Simulation summary

[r²SCAN+rVV10] zinc-blende gallium bismuthide: formation enthalpy = 0.01 eV/atom
[r2SCAN meta-GGA] CrIrO4 (I41md): formation enthalpy = -1.57 eV/atom
[r2SCAN meta-GGA] orthorhombic ScSe₃ (Cmcm, No. 63): formation enthalpy = -1.12 eV/atom
[r²SCAN+rVV10] Ni3Te2 (P21/m): formation enthalpy = -0.16 eV/atom
[r2SCAN meta-GGA] CuGa3P2Te2 (P-4m2): formation enthalpy = -0.39 eV/atom
[r2SCAN meta-GGA] Cd4TeS3 (P-43m): formation enthalpy = -0.71 eV/atom
[r2SCAN meta-GGA] hexagonal ScHf₃ (P6₃/mmc, No. 194): formation enthalpy = 0.01 eV/atom
[r2SCAN meta-GGA] hexagonal Cu₃Ga (P6₃/mmc, No. 194): formation enthalpy = -0.10 eV/atom
[r2SCAN meta-GGA] cubic Fe₁₃Ge₃ (Pm-3m, No. 221): formation enthalpy = -0.03 eV/atom
[DFT (PBEsol)] rock-salt LaTe (Fm-3m): formation enthalpy = -1.60 eV/atom; vs measured: formation enthalpy = -279.2 kJ/mol (298 K, Knudsen effusion mass spectrometry)
[DFT (PBEsol)] tetragonal Sc₄PdPt₂ (I4/mmm, No. 139): formation enthalpy = -0.94 eV/atom
[r2SCAN meta-GGA] cubic Na₃Pd (Fm-3m, No. 225): formation enthalpy = 0.02 eV/atom